Simulation summary

DFT (r2SCAN) predicts that Ca₂AuZn₄Ge₃ [P-4m2, #115] has a unscreened plasma energy of free electrons of 4.62 eV, a least unscreened plasma energy over polarisations of 2.61 eV, a lowest plasmon of 13.73 eV, a sunlight absorbed by an opaque piece of 45 %, a daylight through a 10 nm film of 24 % and a width of hyperbolic range of 0.04 eV.
r²SCAN+rVV10 gives CsHoSiS₄ [P2₁2₁2₁, #19] a bulk over shear modulus of 1.89, a longitudinal sound speed of 3.48 km/s, a transverse sound speed of 1.94 km/s, a mean sound speed of 2.16 km/s, a Debye temperature of 216 K and a minimum lattice thermal conductivity of 0.46 W/(m K).
r²SCAN+rVV10 gives LaPu2I6 [C2/m] a states at Fermi level with spin-orbit coupling of 0.62 per eV per atom.
r²SCAN+rVV10 gives Sr₆Sn₂NS [Fm-3m, #225] a plasma frequency of 2.26 eV, a rms Fermi velocity of 3.16 ×10⁵ m/s and a resistivity times mean free path of 36.4 ×10⁻¹⁶ Ω m².